rhodium monosilicide (P213), Cl_{i} defect | LAK + defect scattering theory (remark: not checked against measurements; only the initial slope, as a whole at.% may add far less; may not be converged with the cell's size; a host atom left its site as it relaxed) | dilute-limit defect resistivity per at.%: 700 μΩ cm per at.%
HCO adsorbed on Rh(111) precovered with 6.0 Cl per nm², 1.01 nm² cell | r²SCAN+rVV10//rev-vdW-DF2 (remark: the same calculation in rev-vdW-DF2 missed its lab check on clean surfaces; an adsorbed state may be short-lived; the slab's lower magnetic state isn't used) | change in adsorption energy relative to the clean surface (positive = weaker binding): 0.31 eV
amorphous In-Ga-Zn-O (In:Ga:Zn = 2:3:1), Ga atom (with a share of the trapped electrons; neighbours O at 1.83, 1.87 and 1.90 Å; nearest metal Ga at 2.59 Å; 1.48 Å from the defect) at an O vacancy (charge 0; the missing O was bonded to 1 In and 2 Ga; nearest metals Ga at 1.5 Å, Ga at 1.5 Å, In at 2.3 Å, Ga at 2.7 Å and Ga at 3.5 Å) | HSE06 on r²SCAN geometries (remark: such values missed their lab check; a learned potential made the glass) | gallium-71 quadrupolar coupling C_Q: -5.4 MHz | electric-field-gradient (EFG) asymmetry η: 0.82
the aqueous cleavage of the Si-N bond of SiF3-N(SiH3)2 (a cluster model of silicon nitride) by water (helped by F⁻), 3 further explicit waters, etchant at 1 mol/L, associative path | ωB97M-V/SMD//B3LYP-D4 (remark: this method missed its lab check) | G(reactant complex) − G(separated reactants) at 25 °C: 35.7 kJ/mol | ΔG(INT1, adduct) at 25 °C relative to separated reactants: -35.2 kJ/mol | ΔG of TS2 vs. separated reactants (Si–O formation, 25 °C): -17.5 kJ/mol | second-intermediate free energy referenced to the free reactants (adduct, 25 °C): -24.9 kJ/mol | relative Gibbs energy of intermediate 3 (adduct, 25 °C, separated reactants = 0): 18.7 kJ/mol | Gibbs free energy of TS4 (Si–F cleavage and H transfer) relative to the separated reactants at 25 °C: 28.6 kJ/mol
an isolated pair of neutral O and Te atoms, lowest electronic state found, relative to the separate atoms | scalar-relativistic LDA (remark: not checked against measurements) | energy relative to the separated atoms at R = 0.5 Å: 839.5 eV | energy relative to the separated atoms at R = 0.6 Å: 470.4 eV | energy relative to the separated atoms at R = 0.7 Å: 278.3 eV | energy relative to the separated atoms at R = 0.8 Å: 172.9 eV | energy relative to the separated atoms at R = 0.9 Å: 109.5 eV | energy relative to the separated atoms at R = 1 Å: 65.65 eV
CH3CHC(O)CHCHCHCH* + O* -> CH3CHC(O)CHCHCHC* + OH* on Ir (111) | optB88-vdW//rev-vdW-DF2 (remark: the same calculation in rev-vdW-DF2 missed its lab check) | Ea relative to separately adsorbed reactants: 1.48 eV
all-amorphous Al2O3-on-InGaZn4O7 stack, O vacancy with added 2 H (charge +4; 0.1 Å into the amorphous InGaZn4O7 from the interface; nearest its centre are O at 1.6 Å, Zn at 1.8 Å and O at 2.0 Å) in a stack | PBEsol on HSE06 geometries (remark: atoms' shifts narrowly missed their lab check; one small model of the interface; includes a wider rearrangement of the stack; the passivant doesn't stay bonded at the defect) | Ga 2p ΔBE due to the defect (initial state, single atom, r = 3.4 Å from the defect centre): 1.07 eV | O 1s ΔBE due to the defect (initial state, single atom, r = 3.4 Å from the defect centre): 1.02 eV | Al 2p ΔBE due to the defect (initial state, single atom, r = 4.0 Å from the defect centre): 1.15 eV | Ga 2p ΔBE due to the defect (initial state, single atom, r = 4.0 Å from the defect centre): 1.35 eV | O 1s ΔBE due to the defect (initial state, single atom, r = 4.3 Å from the defect centre): 0.91 eV | Al 2p ΔBE due to the defect (initial state, single atom, r = 4.8 Å from the defect centre): 1.32 eV
process GeHBr2(g) + e⁻ → GeHBr(g) + Br⁺(g) + 2e⁻ | r²SCAN-D4//ωB97X-D3(BJ) (remark: not checked against measurements) | reaction threshold energy from thermochemistry at 0 K: 14.09 eV
gaseous TiCl(NH3)⁻, triplet, anion of: amminechlorotitanium | r²SCAN-D4//ωB97X-D3(BJ) (remark: the singlet is spin-contaminated, so the true gap is probably about twice this) | ΔE(triplet → singlet) excluding zero-point energy: 0.54 eV
interstitial H near the interface of Al2O3 on Si(001), 0.2 Å into the Si from interface 2, the lower (001) face of Si against Al2O3, bonded to 1 O at charge +1, bonded to 1 Si at charge -1 | HSE06 hybrid DFT (remark: one site in one model) | net spin moment, q = +1: 0.00 μ_B | d(H–O), shortest bond of the H atom, q = +1: 0.996 angstrom | IAO charge of the H atom, charge state +1: 0.41 e
MoONCl3 adsorbed on the Mo/N-terminated (001) surface of β-Mo2N | rev-vdW-DF2 (remark: some starts fell apart, so it may be short-lived) | adsorbate net charge from Bader charge analysis: -2.38 e | adsorbate-induced work function change, one adsorbate per 1.08 nm²: 0.43 eV | top harmonic vibrational frequency of the adsorbed species: 691 1/cm
[VOCl(OH)(H2O)3]+ in water, distorted octahedral, singlet | ωB97M-V/SMD//B3LYP-D4 with no outer waters | V–Cl Wiberg bond index: 0.79 | Wiberg index of the vanadium–oxo bond: 2.19 | V–OH Wiberg bond index: 1.13 | minimum vanadium–water Wiberg bond index: 0.16 | maximum V–OH₂ Wiberg bond index: 0.33
beta-gallia, V_{O}–H_{i} center, charge +1, on the O site with 3 Ga at 1.84 to 1.94 Å | r2SCAN meta-GGA (remark: such values missed their lab check; the H fills the vacancy) | initial-state ΔEB(O 1s) w.r.t. perfect crystal (avg. of 2 atoms at r = 3.0 Å from defect center, higher-valued of 2 site types at this r): 0.43 eV | defect-induced change in the 1s binding energy of one oxygen atom 3.1 Å from the center of the defect (initial-state model, relative to the perfect crystal): 0.26 eV | defect-induced change in the 1s binding energy of one oxygen atom 4.1 Å from the center of the defect (initial-state model, relative to the perfect crystal): 0.52 eV
nitrided SiO2 on Si0.75Ge0.25(110) strained to Si, O atom (bonded to 2 Si at 1.62 Å with an angle of 153°; 5.3 Å into the amorphous SiO2 from the interface) in a stack | HSE06 ΔSCF (remark: atoms' shifts narrowly missed their lab check; one small model of the interface) | O 1s chemical shift from the average binding energy in the bulk-like region of the amorphous SiO2: 0.02 eV
tausonite (strontium titanium oxide), Al_{Ti} defect | r2SCAN meta-GGA | Bader charge on Al for defect charge state q = -1: 2.60 e
SiH2N(CH3)2* ⟶ N(CH3)2* + SiH2* dissociation on the mixed Ru/Si-terminated (110) facet of RuSi (CsCl type) | RPBE//rev-vdW-DF2 (remark: the saddle has no imaginary mode on a rigid slab) | forward activation barrier from the adsorbed reactant: 1.13 eV